First-principles data

ωB97X-D3(BJ) gives gaseous Sr(allyl)2⁺ (doublet, cation of: bis(allyl)strontium) a shortest Sr-C distance (center to ligand) of 2.576 Å, a longest Sr-C distance (center to ligand) of 2.993 Å and an allyl-Sr-allyl angle of 107 degrees.
PBE0-D3(BJ) gives gaseous [SrMe2]2 a shortest Sr-C distance (centre to ligand) of 2.564 Å, a longest Sr-C distance (centre to ligand) of 2.817 Å, an intrinsic atomic orbital charge on the central Sr of 1.75 e, a Bader charge on the central Sr of 1.55 e and a distance between the two central atoms of 3.174 Å.